DFT results

[LDA on r²SCAN+rVV10 geometries] isolated slab with 6 metal-atom layers built from bulk P42/nmc ZrO₂ in the (110) orientation, indexed using lattice parameters 3.6, 3.6 and 5.2 Å, 1×2 simulation cell, nothing adsorbed, symmetry-restricted geometry (remark: not checked against measurements; keeps its phase only while its symmetry is held): specific surface energy (mean of both faces) = 1.96 J/m², energy with respect to the bulk monoclinic (P21/c) phase = 594.9 meV per cation, magnitude of the vacuum potential step across the slab = 0.00 eV
[RPBE//rev-vdW-DF2] H atom transfer from adsorbed H₂O to the Si-terminated Mo₅Si₃(110) surface, leaving OH* (remark: not checked against measurements): ΔrE for separately adsorbed species = -0.96 eV
[CCSD(T)//ωB97X-D3(BJ)] gas-phase negative ion formation via e⁻ + RhOBr → RhO⁻ + Br (remark: not checked against measurements; some of this molecule's thresholds have a large triples correction; spin-contaminated): thermodynamic threshold (T = 0 K) = 1.26 eV
[PBEsol on rescaled r²SCAN geometries] Mo (molybdenum) in Im3̄m, cubic, unsupported (100) film with a thickness of 1.1 nm, made, thickness: 7 atomic layers, top-side adsorbate: ordered F at 10.1 atoms/nm², temperature: 300 K, transport direction: [001] (remark: not checked against measurements): width-normalized ballistic conductance = 13.5 G₀/nm, specific ballistic conductance Gb/A = 0.959 ×10¹⁵ S/m², ballistic conductance per unit area relative to bulk = 0.730, CRTA conductivity divided by the bulk value at identical τ = 0.441
[DFT-PBEsol] La-doped m-ZrO₂ (space group P21/c), 6.25 cat.% La, with 1.56% compensating and 1.56% uncompensated vacancies on the O sites, fully relaxed, single Zr₃₀La₂O₆₂ SQS (remark: not checked against measurements): smallest pseudocubic lattice constant = 5.140 Å, pseudocubic lattice parameter bpc, with apc ≤ bpc ≤ cpc = 5.240 Å, maximum pseudocubic lattice parameter = 5.306 Å
[rev-vdW-DF2] SiH(a) → H(a) + Si(a) dissociation step on the Rh(211) facet (remark: this method missed its lab check): activation barrier relative to the adsorbed reactant = 0.01 eV
[r²SCAN+rVV10] the 180° domain wall on (110) in polar orthorhombic (Pca21) Hf0.5Zr0.5O2, with the tetragonal pattern reversed and the polar layers in register, cations ordered in planes that alternate along b (remark: not checked against measurements): calculated energy band gap (of a single domain, on the supercell's k-mesh) = 4.56 eV, calculated energy band gap (with the walls, on the supercell's k-mesh) = 4.59 eV, valence band maximum relative to that of a single domain = -0.02 eV, CBM relative to the single-domain CBM = 0.00 eV
[DFT-r2SCAN] Ga₂O₃ in the amorphous phase, O atom (bonded to 3 Ga; 2.83 Å from the defect) at interstitial H (charge +1; as a hydroxyl; nearest metals Ga at 2.5 Å, Ga at 2.6 Å, Ga at 2.9 Å, Ga at 3.0 Å and Ga at 3.3 Å) (remark: such values missed their lab check; a learned potential made the glass): ¹⁷O C_Q = 5.17 MHz, quadrupolar asymmetry parameter ηQ = 0.52
[r²SCAN + transition-state theory with r²SCAN vibrations] the Si vacancy on Si-terminated C40 TaSi2(10-10), top atoms shifted to the lowest form found in the cut's own cell (remark: this method missed its lab check on pure metals' adatoms; a lower form of the defect may exist; this form of the face wouldn't be stable in equilibrium): log10 D_defect (cm²/s) at 300 °C, ∥ [010] = -11.2, lg(δD) for surface mass transport parallel to [010], δD in cm³/s, T = 100 °C, stoichiometric crystal = -28.6, lg(δD) for surface mass transport parallel to [010], δD in cm³/s, T = 300 °C, stoichiometric crystal = -22.0, lg(δD) for surface mass transport parallel to [010], δD in cm³/s, T = 400 °C, stoichiometric crystal = -20.2
[HSE06 on r²SCAN geometries] amorphous indium-zinc oxide (5:1 In:Zn), O atom (bonded to 3 In and 1 Zn; 4.00 Å from the defect) at an O vacancy holding two H (charge +2; as one H on metal and a hydroxyl; the missing O was bonded to 3 In; nearest metals In at 2.1 Å, In at 2.1 Å, In at 2.3 Å, In at 3.4 Å and In at 3.6 Å) (remark: such values missed their lab check; a learned potential made the glass; includes a lasting rearrangement of the glass): ¹⁷O C_Q = -2.11 MHz
[rev-vdW-DF2] substitutional S at the Ni site 0.3 Å below the Ni/Si-terminated NiSi(111) surface, lattice parameters b < a < c, S moves off the lattice site on relaxation: height h of S above the top atoms of the bare surface = 0.80 Å, S displacement from the ideal lattice site = 1.65 Å, S–Si nearest-neighbour distance = 2.31 Å, Bader effective charge of S = -1.11 e, Δr_max (host atoms) = 0.82 Å
[r²SCAN on r²SCAN+rVV10 geometries] hydroxylated (1̄11) surface of monoclinic HfO₂ with 2.3 terminal and 2.3 bridging OH groups per nm², surface O atom (bonded to Hf, and to Hf of the adsorbate; accepting an H bond from O; level with the adsorbate-free surface's top heavy atom) beside the adsorbed product of the step O-H* + HfCp2Cl2 → O-Hf(C5H5)2Cl* + HCl, coverage 0.76 × 10¹⁴ cm⁻² (remark: the product may have lower forms): net Bader charge of the oxygen atom in the ground state = -1.24 e, Bader charge on O in the core-hole state, including the charge of the hole = -0.76 e
[DFT-r2SCAN] Ti substituting for Si at the (131) twin boundary in C54 TiSi₂, 2.74 solute atoms per square nanometre, a-axis shortest, c-axis longest: closest Ti-Si approach = 2.51 Å, closest Ti-Ti approach = 2.81 Å, net atomic charge of the Ti solute from Bader analysis = 1.15 e, grain boundary expansion relative to the clean boundary, measured along the boundary normal = 0.15 Å
[r²SCAN+rVV10] hydrogenated amorphous silicon carbonitride (a-SiCN:H, 21 at.% H, Si₄₆N₃₂C₂₆H₂₈ cell), reaction Si-H + H2O → Si-OH + H2 of one molecule with one Si-H bond, at one 1.49 Å Si–H bond selected for a low transition-state energy, attacked Si coordinated by 1 H, 1 N and 2 C, leaving H by 1 Si (remark: not checked against measurements; the glass is a bond-switching model; this glass's gap and easiest reactions may be those of defects): energy of the unreacted molecule adjacent to the bond vs. the isolated molecule and guest-free glass = -0.86 eV
[r²SCAN+rVV10] OH-terminated amorphous SiO₂ (4.1 OH nm⁻²), inhibitor layer of phenol (bound by phenol + OH* → C6H5O* + H2O), grafting density 0.7 molecules/nm², 1.45 nm² simulation cell (remark: one patch of a glass that a learned potential made; the slab has a lower form; this layer may not form): fractional coverage based on van der Waals radii = 0.19, diameter of the largest pinhole in the layer = 9.8 Å, mean top-atom height of the adsorbed molecules above the surface = 3.2 Å
[rev-vdW-DF2 on r²SCAN+rVV10 geometries] fluorosilicate glass (SiOF) with 7% F (modelled as Si36F8O68), one Xe atom (remark: not checked against measurements; the glass is a bond-switching model): median permeation barrier over 5 cells (highest point on the lowest-barrier path through the glass, relative to the free gas) = 1.49 eV, median of ETS − E_min for diffusion over 5 cells (TS: highest point of the easiest path through the glass, min: lowest-energy site) = 1.68 eV
[DFT (LDA)] indium-doped wurtzite GaN (16.7% of cation sites), (0001) film, biaxial strain ε = -2%, one Ga₄₀In₈N₄₈ quasirandom cell, no domain walls (remark: the same calculation in r2SCAN+rVV10 missed its lab check): effective d33 of a film clamped by its substrate, along the film normal = 1.66 pm/V
[r²SCAN-D4//PBE0-D3(BJ)] the gas-phase reaction S(OiPr)2 → S(OH)(OiPr) + propene (remark: not checked against measurements): ΔH_298K for the reaction = 81.0 kJ/mol
[DFT-r2SCAN] amorphous In-Ga-Zn-O (In:Ga:Zn = 1:1:2), In atom (with a share of the trapped electrons; neighbours O at 2.17, 2.19, 2.23 and 2.28 Å; nearest metal Zn at 2.66 Å; 1.89 Å from the defect) at an O vacancy (charge 0; the missing O was bonded to 1 In, 1 Ga and 2 Zn; nearest metals Zn at 1.6 Å, In at 1.9 Å, Zn at 2.3 Å, Ga at 2.5 Å and Zn at 3.2 Å) (remark: such values missed their lab check, which had only other elements; a learned potential made the glass; it may ionize in a larger cell; includes a lasting rearrangement of the glass): QCC C_Q for In-115 = -222 MHz, quadrupolar asymmetry parameter ηQ = 0.86
[DFT-r2SCAN] amorphous In-Ga oxide (In:Ga = 1:5), O atom (of a hydroxyl; neighbours Ga at 1.87 Å (which has 5 O), In at 2.19 Å (5 O); H at 0.978 Å; 0.98 Å from the defect) at interstitial H (charge +1; as a hydroxyl; nearest metals Ga at 2.4 Å, Ga at 2.5 Å, In at 2.7 Å, Ga at 2.8 Å and Ga at 3.0 Å) (remark: not checked against measurements; a learned potential made the glass; without the cell's charged background, about 0.2 eV higher per unit of positive charge; with the core hole its sign may differ): initial-state O 1s binding energy relative to the average for oxygen in the defect-free film = 0.81 eV, initial-state O 1s core-level binding energy shift relative to the same atom in the defect-free structure = 1.53 eV
[HSE06 on r²SCAN geometries] amorphous indium-zinc oxide (1:2 In:Zn), In atom (neighbours O at 2.09, 2.12, 2.13, 2.15 and 2.18 Å; nearest metal Zn at 3.03 Å; 6.41 Å from the defect) at an O vacancy holding one H (charge 0; as H on metal; the missing O was bonded to 1 In and 2 Zn; nearest metals Zn at 1.8 Å, Zn at 2.0 Å, In at 2.1 Å, In at 3.2 Å and Zn at 3.3 Å) (remark: not checked against measurements; a learned potential made the glass; it may ionize in a larger cell; this method's Ga and In couplings were 30 to 70% too small in two measured radicals; the isotropic part lacks core polarization; this form is never the stable one in HSE06): a_iso(¹¹⁵In) = 131 MHz, smallest-magnitude eigenvalue of the In-115 hyperfine matrix = 128 MHz, ¹¹⁵In hyperfine interaction along the principal axis of second-strongest coupling = 129 MHz, principal hyperfine parameter Aii of ¹¹⁵In (largest in magnitude) = 136 MHz
[PBEsol (partly with r²SCAN force constants) + T-matrix and Boltzmann transport] zinc-blende AlAs in F-43m, F on As's site, charge +2, F relaxed off the site, no free-carrier scattering, 1e20 defects/cm³ (remark: the same calculation in r2SCAN missed its lab check on dopants that give free carriers; the defect's scattering is probably a little low): average inverse relaxation time for phonon-defect scattering at 0.5 THz = 0.12 ns⁻¹, average inverse relaxation time for phonon-defect scattering at 1 THz = 2.4 ns⁻¹, average inverse relaxation time for phonon-defect scattering at 1.5 THz = 19 ns⁻¹, average inverse relaxation time for phonon-defect scattering at 2 THz = 100 ns⁻¹, average inverse relaxation time for phonon-defect scattering at 3 THz = 110 ns⁻¹, average inverse relaxation time for phonon-defect scattering at 4 THz = 120 ns⁻¹
[PBE0-D3(BJ)//ωB97X-D3(BJ)] gas-phase dissociative electron attachment e⁻ + WCpH2 → WCpH + H⁻ (remark: not checked against measurements; a ground state's spin is unsure): thermodynamic threshold (T = 0 K) = 2.35 eV
[r²SCAN-D4//ωB97X-D3(BJ)] gas-phase negative ion formation via e⁻ + SiF(NH₂)₃ → Si(NH₂)₃⁻ + F (remark: not checked against measurements): thermodynamic threshold (T = 0 K) = 6.31 eV
[rev-vdW-DF2//r²SCAN+rVV10] H-covered GaN(0001), reaction Mg(C5H5)2(g) + H* → MgC5H5* + C5H6(g) (exchange with a surface group; the molecule's C atom bonds to the surface group's H atom, and the rest of the molecule stays on the surface) at a surface Ga atom, H on three top atoms in four, 1.05 nm² cell (remark: not checked against measurements; crowded by its periodic images; other bonds change too): energy barrier measured from the adsorbed state = 1.21 eV, ETS relative to separated reactants = 0.30 eV, reverse barrier (from the adsorbed state) = 0.64 eV
[rev-vdW-DF2//r²SCAN+rVV10] atomic I adsorbed on hydroxylated α-Al2O3(0001), with 15.3 bridging OH per nm², coverage of 0.73 × 10¹⁴ cm⁻² (remark: not checked against measurements): adsorption energy, negative when adsorption is favourable = -0.88 eV, binding energy relative to ½ I2 (negative = more stable than ½ I2) = 0.24 eV
[CCSD(T)//ωB97X-D3(BJ)] gas-phase dissociation [AlMe2Cl]2 → AlMe2Cl + AlMe2Cl (remark: not checked against measurements): 0 K bond dissociation energy = 1.31 eV
[ωB97M-V//ωB97X-D3(BJ)] gaseous Ta(O)Me3, name: trimethyloxotantalum: energy of the relaxed cation relative to the cation at the neutral geometry = -0.69 eV
[r²SCAN+rVV10] otherwise clean Si₀.₅Ge₀.₅(001)-(2×1) strained to the Si lattice constant (−2.0%), reaction BH* → B* + H* (decomposition of an adsorbed fragment; the group's H moves to a surface Ge atom that is bonded to its site) bridging neighbouring atoms of two dimers in one row (Si and Si), 2.36 nm² supercell (remark: this method missed its lab check on barriers; one random arrangement of the alloy; the reference surface relaxed to a lower form; the surface rearranged as it relaxed): barrier height = 2.05 eV, reverse barrier = 1.43 eV
[transition-state theory on optB88-vdW//r²SCAN+rVV10] amorphous Si3N4 with 4.3 NH2 and 4.3 NH per nm², reaction N-H* + B2H6 → N-B2H5* + H2, 1.16 nm² cell, gas at 10 Pa (remark: r2SCAN+rVV10 missed its lab check on sticking probabilities; a higher saddle may lie on the way; its edge-sharing tetrahedra may be unusually reactive; one patch of a glass that a learned potential made; other bonds change too; the saddle may be that of another motion; the slab has a lower form; with estimated vibrations): log10 of the net rate per site in s⁻¹ at 150 °C, ignoring competing reactions = -15.9, log10 of the net rate per site in s⁻¹ at 250 °C, ignoring competing reactions = -12.6, log10 of the net rate per site in s⁻¹ at 350 °C, ignoring competing reactions = -10.4, log10 of the net rate per site in s⁻¹ at 450 °C, ignoring competing reactions = -8.8
[DFT-HSE06] Pd_S in free-standing monolayer 2H-WS₂ (remark: a charge is only barely stable): favored charge state with the Fermi energy at the gap centre = 0.00 e, highest stable charge state = 0.00 e, q_min (stable charge states) = -1 e
[DFT-r2SCAN] amorphous In-Ga-Zn-O (In:Ga:Zn = 2:1:1), O atom (bonded to 2 In and 1 Ga; 3.34 Å from the defect) at an O vacancy (charge 0; the missing O was bonded to 2 In and 1 Ga; nearest metals In at 1.6 Å, In at 1.8 Å, In at 2.7 Å, Ga at 2.8 Å and Ga at 3.4 Å) (remark: not checked against measurements; a learned potential made the glass; with the core hole its sign may differ): initial-state O 1s binding energy relative to the average for oxygen in the defect-free film = 0.01 eV, initial-state O 1s core-level binding energy shift relative to the same atom in the defect-free structure = 0.28 eV